Simulation summary

| formula | symmetry | system | functional | remark | result |
|---|---|---|---|---|---|
| ordered PbZr0.75Ti0.25O3 | P1, triclinic | missing Zr atom, Wyckoff position 1a at (0.14, 0.69, 0.37), chemical potentials most favourable to the defect | r2SCAN with HSE06 band edges | - | defect formation energy of the +4 charge state for EF at the valence band edge 2.06 eV; defect formation energy of the +3 charge state for EF at the valence band edge 2.90 eV |
| kappa-aluminium oxide | - | Co incorporated on the Al sublattice, Wyckoff position 4a at (0.18, 0.66, 0.01), chemical potentials most favourable to the defect | r2SCAN with HSE06 band edges | - | defect formation energy of the +1 charge state for EF at the valence band edge -1.22 eV; defect formation energy of the 0 charge state for EF at the valence band edge 0.27 eV |
| ordered Mg0.5Cd0.5O | R3m, rhombohedral | native Cd interstitial, Δμ at the growth limit of lowest defect ΔHf | r2SCAN with HSE06 band edges | further charges may be stable | defect formation energy of the +2 charge state for EF at the valence band edge -2.06 eV; defect formation energy of the +1 charge state for EF at the valence band edge -0.13 eV; defect formation energy of the 0 charge state for EF at the valence band edge 1.98 eV |
| MgSrP3O2N5 | P2_1/c, monoclinic | F incorporated on the O sublattice, site 4e, (x, y, z) = (0.28, 0.55, 0.45), μ limit with the lowest defect E_form | r2SCAN with HSE06 band edges | - | defect formation energy of the +1 charge state for EF at the valence band edge -0.80 eV |
| NdBa2SbO6 | R-3, rhombohedral | La incorporated on the Ba sublattice, Δμ at the growth limit of lowest defect ΔHf | r2SCAN with HSE06 band edges | - | defect formation energy of the +1 charge state for EF at the valence band edge -2.25 eV; defect formation energy of the -1 charge state for EF at the valence band edge 6.57 eV |
| aluminium tetraoxycarbide (Al4CO4) | Cmc2_1, orthorhombic | O on the C site, Δμ at the growth limit of lowest defect ΔHf | r2SCAN with HSE06 band edges | - | defect formation energy of the +1 charge state for EF at the valence band edge -0.10 eV |
| rutile TiO2 | P42/mnm | interstitial Si, in the growth that favours it most | r2SCAN with HSE06 band edges | further charges may be stable | defect formation energy of the +4 charge state for EF at the valence band edge -10.85 eV; defect formation energy of the +3 charge state for EF at the valence band edge -7.59 eV |
| BaCaO2 | Pnma | Ba on Ca's site, in the growth that favours it most | r2SCAN with HSE06 band edges | - | defect formation energy of the 0 charge state for EF at the valence band edge 0.57 eV; defect formation energy of the -1 charge state for EF at the valence band edge 5.17 eV; defect formation energy of the -2 charge state for EF at the valence band edge 9.96 eV |
| ordered ZnSn0.5Si0.5P2 | I-4, tetragonal | Gd incorporated on the Zn sublattice, 2c position, (x, y, z) = (0, 0.5, 0.25), growth chemical potentials minimizing the defect's E_form | r2SCAN with HSE06 band edges | - | defect formation energy of the +1 charge state for EF at the valence band edge 1.18 eV |
| WLa6O12 | R-3, rhombohedral | La on the W site, Δμ at the growth limit of lowest defect ΔHf | r2SCAN with HSE06 band edges | further charges may be stable | defect formation energy of the -2 charge state for EF at the valence band edge 5.69 eV; defect formation energy of the -3 charge state for EF at the valence band edge 6.78 eV |
| Ti2BaF10 | C2/c, monoclinic | Nb incorporated on the Ti sublattice, Δμ at the growth limit of lowest defect ΔHf | r2SCAN with HSE06 band edges | further charges may be stable | defect formation energy of the +1 charge state for EF at the valence band edge -5.14 eV; defect formation energy of the 0 charge state for EF at the valence band edge 0.27 eV |
| Ti2Tb2O5S2 | I4/mmm, tetragonal | Al incorporated on the Ti sublattice, Δμ at the growth limit of lowest defect ΔHf | r2SCAN with HSE06 band edges | - | defect formation energy of the 0 charge state for EF at the valence band edge 1.45 eV; defect formation energy of the -1 charge state for EF at the valence band edge 1.46 eV |
| rocksalt cadmium(II) oxide | - | Cl incorporated on the O sublattice, Δμ at the growth limit of lowest defect ΔHf | r2SCAN with HSE06 band edges | further charges may be stable | defect formation energy of the +1 charge state for EF at the valence band edge -0.69 eV; defect formation energy of the 0 charge state for EF at the valence band edge 0.21 eV |
| In3GaO6 | R-3 | Ga on In's site, in the growth that favours it most | r2SCAN with HSE06 band edges | - | defect formation energy of the +1 charge state for EF at the valence band edge -0.16 eV; defect formation energy of the 0 charge state for EF at the valence band edge 0.57 eV |
| strontium zincate (SrZnO2) | Pnma, orthorhombic | Cl incorporated on the O sublattice, 4c position, (x, y, z) = (0.26, 0.25, 0.46), growth chemical potentials minimizing the defect's E_form | r2SCAN with HSE06 band edges | - | defect formation energy of the +1 charge state for EF at the valence band edge -1.25 eV |
| VTl3Se4 | I-43m, cubic | Br incorporated on the Se sublattice, Δμ at the growth limit of lowest defect ΔHf | r2SCAN+rVV10 with HSE06 band edges | further charges may be stable | defect formation energy of the -1 charge state for EF at the valence band edge 2.46 eV |
| pyrope (Al2Mg3Si3O12) | - | Sc incorporated on the Mg sublattice, Δμ at the growth limit of lowest defect ΔHf | r2SCAN with HSE06 band edges | - | defect formation energy of the 0 charge state for EF at the valence band edge 1.50 eV |
| ordered In0.5Al0.5Sb | R3m, rhombohedral | native Al interstitial, Δμ at the growth limit of lowest defect ΔHf | r2SCAN+rVV10 with HSE06 band edges | further charges may be stable | defect formation energy of the +1 charge state for EF at the valence band edge 1.35 eV; defect formation energy of the 0 charge state for EF at the valence band edge 2.51 eV |
| AlTaO4 | I41md | Ta on Al's site, in the growth that favours it most | r2SCAN with HSE06 band edges | - | defect formation energy of the 0 charge state for EF at the valence band edge 0.40 eV |
| indium(III) nitride (InN) | - | native In interstitial, chemical potentials set by the host's decomposition products | r2SCAN with HSE06 band edges | further charges may be stable | defect formation energy of the +3 charge state for EF at the valence band edge 0.71 eV; defect formation energy of the +2 charge state for EF at the valence band edge 1.34 eV |
| Zn2SnO4 | Cmmm | Al on Zn's site, in the growth that favours it most | r2SCAN with HSE06 band edges | further charges may be stable | defect formation energy of the 0 charge state for EF at the valence band edge 0.46 eV |
| rhombohedral lanthanum oxide fluoride | - | F on the O site, Δμ at the growth limit of lowest defect ΔHf | r2SCAN with HSE06 band edges | - | defect formation energy of the +1 charge state for EF at the valence band edge -4.59 eV |
| disilver trioxide (Ag2O3) | Fdd2, orthorhombic | Tm incorporated on the Ag sublattice, chemical potentials set by the host's decomposition products | r2SCAN with HSE06 band edges | - | defect formation energy of the +1 charge state for EF at the valence band edge -0.36 eV |
| Ga5Bi3O12 | Ia-3d, cubic | native Ga interstitial, Δμ at the growth limit of lowest defect ΔHf | r2SCAN with HSE06 band edges | further charges may be stable | defect formation energy of the +2 charge state for EF at the valence band edge 0.53 eV |